Calculated properties

Cu at the Ir/TiN coincidence phase boundary with (111) planes facing each other and Ti-terminated TiN, area per solute 1.02 nm², supercell with 16:13 surface cells, rotation angle 13.9°, in-plane strains in TiN of 0.8% and 0.8% | r2SCAN (remark: not checked against measurements; an idealized interface, with no sites tried inside the TiN; the conductor would break within itself first) | free-surface segregation energy from a substitutional site in bulk Ir (negative if bound) (solute on the TiN fracture surface): -0.18 eV
Cu segregant at the Σ11 (113)[1-10] STGB in fcc Ir, A = 0.86 nm² per solute | r2SCAN (remark: not checked against measurements) | free-surface segregation energy from a substitutional site in bulk Ir (negative if bound) (solute at its most stable site on either fracture surface): -0.90 eV